Computed values

| Crystal | Space group | System | Theory | Remark | Result |
|---|---|---|---|---|---|
| two-atom system of uncharged V and Rb in free space | - | lowest-energy electronic solution found | scalar-relativistic r2SCAN | - | highest occupied one-electron energy level at an internuclear separation of 2 Å -2.28 eV; highest occupied one-electron energy level at an internuclear separation of 2.2 Å -2.23 eV; highest occupied one-electron energy level at an internuclear separation of 2.4 Å -1.96 eV; highest occupied one-electron energy level at an internuclear separation of 2.6 Å -2.90 eV; highest occupied one-electron energy level at an internuclear separation of 2.8 Å -2.77 eV |
| amorphous InGaZnO4 of low density (5.24 g/cm³) | - | O atom (bonded to 2 Ga and 1 Zn; 3.14 Å from the defect) at an O vacancy holding one H (charge -1; as H on metal; the missing O was bonded to 2 In, 1 Ga and 1 Zn; nearest metals Zn at 1.8 Å, Ga at 1.9 Å, In at 2.0 Å, In at 2.6 Å and In at 3.8 Å) | HSE06 on r2SCAN geometries | such values missed their lab check; a learned potential made the glass; it may ionize in a larger cell; metals trap two of the electrons, and in HSE06 such forms are almost never as stable as charge +1 | ¹⁷O quadrupolar coupling constant C_Q 5.13 MHz |
| adsorption structure of HCOOH on bare, non-hydroxylated m-HfO2(-111) | - | non-dissociative adsorption, θ = 0.76 nm⁻² | r2SCAN+rVV10 | at best metastable, as a reacted form is lower in r2SCAN+rVV10 | q_ads (Bader, net) -0.14 e; adsorption-induced vacuum level shift -0.23 eV |
| gas-phase dissociative electron attachment e⁻ + InH(NEtMe) → In(NEtMe)⁻ + H | - | - | PBE0-D3(BJ)//ωB97X-D3(BJ) | not checked against measurements | thermodynamic threshold energy at 0 K 0.85 eV |
| Al(N(CH3)2)2Cp adsorbed on Al-terminated RuAl(100) | - | - | detailed balance with unit sticking on rev-vdW-DF2 | this method missed its lab check on binding energies | log10 of the desorption rate constant in s⁻¹ at 200 °C -11.6; log10 of the desorption rate constant in s⁻¹ at 300 °C -5.7; log10 of the desorption rate constant in s⁻¹ at 400 °C -1.7 |
| Si | - | Sc interstitial defect, charge 0, spin 3/2, about Td symmetry, nucleus: Si with 4 Si at 2.35 to 2.36 Å, 5.96 Å from the atom with the most spin, mean of 12 alike | PBEsol on HSE06 geometries | the ground state is unsure; sensitive to the k-mesh; the isotropic part lacks core polarization | isotropic hyperfine interaction with the ²⁹Si nucleus -6.64 MHz; axial component b of the ²⁹Si hyperfine tensor (A∥ = a + 2b) -0.21 MHz |
| diffusion of the Sc vacancy along the coincidence interface of Al3Sc(111) with O-terminated α-quartz SiO2(0001) | - | 3:4 supercell match, relative rotation 30°, with the strain (1.7% and 1.7%) applied to SiO2 | r2SCAN | this method missed its lab check; an idealized interface; a lower structure may exist | energy of the defect at the boundary minus that of the same defect in bulk Al3Sc -1.27 eV |
| zinc blende AsB | - | Si-on-As substitution, -1 charge state, 1 × 10²⁰ defects per cm³, excluding phonon scattering by free carriers | r2SCAN + T-matrix and Boltzmann transport | this method missed its lab check on dopants that give free carriers | loss of lattice thermal conductivity (LTC) at room temperature 82 %; extra thermal resistivity at room temperature 3.2 m K/kW |
| SiI + I⁺ + 2e⁻ channel in the electron ionization of gas-phase SiI2 | - | - | ωB97M-V//ωB97X-D3(BJ) | not checked against measurements | thermodynamic threshold energy at 0 K 13.14 eV |
| WCl6 adsorbed on hydroxylated anatase TiO2(001), with 4.7 terminal OH per nm² | - | coverage 0.78 per nm², intact | HSE06-D3//r2SCAN+rVV10 | not checked against measurements; the real surface's reconstruction is left out | adsorption energy E_ads (negative = exothermic) -0.82 eV |
| F at the Σ11 (332)[1-10] symmetric tilt grain boundary in bcc Mo | - | most stable site, one solute atom per 0.93 nm² | r2SCAN | - | d_min(F-Mo) at the F solute 2.15 Å; Q_Bader(F solute) -0.81 e; Voronoi volume of the F solute 12.3 Å^3 |
| AlMo3 | Pm-3n | Al self-interstitial | r2SCAN + transition-state theory with r2SCAN vibrations | this method missed its lab check on diffusion in compounds | lg D of the migrating defect, D in cm² s⁻¹, 300 °C -6.0 |
| reaction Al(N(CH3)2)* + H* → Al* + HN(CH3)2* on Al-terminated γ-TiAl(110) | - | - | rev-vdW-DF2 | this method puts whole depositions too far uphill | reaction energy with each species adsorbed separately 0.83 eV |
| gas-phase reaction Nb(SiH3)F4 → NbF4 + SiH3 | - | - | PBE0-D3(BJ) | - | d_reactant(Nb-Si), leaving ligand 2.645 Å; total Mayer-Wiberg bond order to the leaving ligand 0.91; relaxed force constant of the breaking bond 127 N/m; atoms-in-molecules (AIM) charge on the leaving ligand in the reactant 0.01 e; unrelaxed electronic dissociation energy 210 kJ mol⁻¹ |
| Ni(PF3) adsorbed on the (010) surface of NiSi with mixed Ni/Si termination (lattice parameters b < a < c) | - | - | rev-vdW-DF2 | - | d_min(Ni–Si), adsorbate Ni to surface Si 2.20 Å; shortest adsorbate-surface Ni-Ni bond length 2.44 Å; Ni–P bond length in the adsorbate 2.07 Å; F–P bond length in the adsorbate 1.58 Å |
| H2SO4-aided aqueous reaction of water with the SiO2 model cluster Si(OSiH3)F2-OSiH3 that breaks the Si–O bond | - | 1 M pre-complexed etchant, +3 explicit H2O, associative route | LC-ωPBE-D3(BJ)/SMD//B3LYP-D4 | this method missed its lab check | ΔGRC relative to isolated reactants (T = 25 °C) 33.3 kJ mol⁻¹; activation free energy from the separated reactants to the first transition state (Si–O bond formation) at 25 °C 60.6 kJ mol⁻¹; ΔG for forming the first intermediate, an adduct, from the separate reactants at 25 °C 48.4 kJ mol⁻¹; ΔG(TS2, 2 H transfers) vs. separated reactants at 25 °C 52.0 kJ mol⁻¹; G_rel of intermediate 2 (adduct, 25 °C, reference: reactants at infinite separation) 49.2 kJ mol⁻¹; Gibbs free energy change from the isolated reactants to transition state 3 (silicon–oxygen bond scission) at 25 °C 63.0 kJ mol⁻¹ |
| single Zn atom on free-standing monolayer 1H-WS2 with one S of the top layer substituted by O | - | - | RPBE on r2SCAN+rVV10 geometries | the same calculation in r2SCAN+rVV10 missed its lab check | E_ads at the most favorable site, referenced to the isolated atom, positive for binding -0.23 eV; ETS (through-sheet penetration, free atom = 0) 7.21 eV; energy of the most strongly bound site measured from the adatom state on the pristine sheet 0.10 eV; energy at the through-sheet saddle point with respect to an adatom on the defect-free sheet 7.08 eV |
| YAl3N4 | Cm | Cr on Y's site, an ordered alloy | r2SCAN with HSE06 band edges | this method missed its lab check | lowest stable net charge -1 e |
| fragmentation of an isolated CH2NH2 molecule into NH2⁻ and CH2 upon electron attachment | - | parent molecule: aminomethyl radical | ωB97M-V//ωB97X-D3(BJ) | not checked against measurements | thermodynamic threshold energy at 0 K 3.73 eV |
| gaseous LuBr⁺ | - | doublet, cation of: lutetium monobromide | ωB97X-D3(BJ) | - | E_ZPE 0.018 eV; harmonic wavenumber (ωe) 297 cm^-1 |
| c-In2O3 | - | La-on-In substitution, at the 24d position, 6 × O at ⟨d⟩ = 2.19 Å | r2SCAN | - | number of unpaired electrons (q = +2) 0.0; number of unpaired electrons (q = +1) 1; number of unpaired electrons (q = 0) 0.0 |
| dissociation of MoO2H2 into Mo(O)H2 and O in the gas phase | - | - | PBE0-D3(BJ)//ωB97X-D3(BJ) | not checked against measurements | BDE at 0 K 6.29 eV |
| gaseous Ru(PhEt)(chd) | - | name: (1,3-cyclohexadiene)(ethylbenzene)ruthenium | r2SCAN-D4//ωB97X-D3(BJ) | not checked against measurements; the ion is at best metastable | adiabatic electron affinity -0.42 eV; first VDE of the corresponding monoanion 0.33 eV |
| gas-phase electron-impact dissociative ionization e + CuCl(PF3) → Cu(PF3)⁺ + Cl + 2e | - | - | r2SCAN-D4//ωB97X-D3(BJ) | not checked against measurements | thermodynamic threshold energy at 0 K 11.80 eV |
| CH2CCH on Si-terminated TaSi2(10-12) | - | - | rev-vdW-DF2 | the surface itself rearranges | d_min(C–Si), adsorbate C to surface Si 1.91 Å; d_min(C–Ta), adsorbate C to surface Ta 2.22 Å; max. C-H bond length (adsorbate) 1.11 Å; maximum C–C bond distance in the adsorbate 1.52 Å |
| non-crystalline In–Ga–Zn oxide with [In]:[Ga]:[Zn] = 10:1:1 | - | O atom (neighbours In at 2.07 Å (which has 5 O), In at 2.15 Å (6 O), In at 2.19 Å (6 O)), sample 2, generated by quenching, no defect introduced, smeared by 1 eV, energy axis anchored to the peak position measured for ZnO | LAK with a full core hole on r2SCAN geometries | such values missed their lab check; a learned potential made the glass | O K-edge absorption threshold (taken at a cross-section of 0.25 Mb) 531.11 eV; centre of gravity of the oxygen K-edge X-ray absorption spectrum over 528–548 eV 538.10 eV; O K-edge NEXAFS peak position (1st of 3) 533.1 eV; energy of the 2nd of 3 maxima in the oxygen K-edge X-ray absorption spectrum 539.0 eV; energy of the 3rd of 3 absorption maxima at the oxygen K edge 541.7 eV |
| gas-phase dissociation HfCl3(NHtBu) → HfCl3 + NHtBu | - | - | ωB97M-V//ωB97X-D3(BJ) | not checked against measurements | BDE at 0 K 4.57 eV |
| Ag segregated to the coincidence interface between Mo(001) and TiN(001) | - | area per solute 0.79 nm², supercell with 8:9 surface cells, rotation angle 45°, in-plane strains in TiN of -0.7% and -0.7% | PBEsol | the same calculation in r2SCAN missed its lab check; an idealized interface, with no sites tried inside the TiN | Rice-Wang change in work of separation per solute atom, solute on the TiN fracture surface (negative if embrittling) 2.08 eV |
| Si-Si bond breaking by HO2⁻ in water via the O-O-preserving pathway for silicon modeled as a Si(OH)3-SiH3 cluster | - | 3 additional explicit H₂O, etchant at 1 mol L⁻¹, associative reaction path | DLPNO-CCSD(T)/CBS//B3LYP-D4 plus ωB97M-V/SMD solvation | this method missed its lab check | Gibbs energy ΔG of the post-reactive complex relative to the reactants at infinite separation (25 °C) -95.6 kJ mol⁻¹ |
| gaseous As(NH2)3 | - | name: triaminoarsine | ωB97X-D3(BJ) | - | minimum center–ligand bond length r(As–N) 1.840 Å; longest As(center)–N(ligand) distance 1.854 Å; min ∠N-As-N 91 °; widest N–As–N angle 108 ° |
| inverse spinel O4SnZn2 | P4_122 | Au-on-Sn substitution | r2SCAN | this charge state isn't settled | shortest Au–O bond length, q = +1 2.01 Å; Δr(Au) from the lattice site, q = +1 0.06 Å; shortest Au–O bond length, q = 0 2.02 Å; Δr(Au) from the lattice site, q = 0 0.04 Å; shortest Au–O bond length, q = -1 2.02 Å; Δr(Au) from the lattice site, q = -1 0.01 Å |
| addition WO2Cl2(g) + HCHO(g) → W(HCOO)(OH)Cl2(g) | - | - | transition-state theory with Eckart tunneling on PW6B95-D3(BJ)//ωB97X-D3(BJ) | not checked against measurements; needs a change of spin, so may be far slower; may be far slower at low pressure; a path in another spin may be far faster; strong spin-orbit coupling is left out | log10(k∞/cm³ molecule⁻¹ s⁻¹) at 100 °C on the singlet surface -42.0; log10(k∞/cm³ molecule⁻¹ s⁻¹) at 200 °C on the singlet surface -36.8; log10(k∞/cm³ molecule⁻¹ s⁻¹) at 300 °C on the singlet surface -33.1; log10(k∞/cm³ molecule⁻¹ s⁻¹) at 400 °C on the singlet surface -30.5 |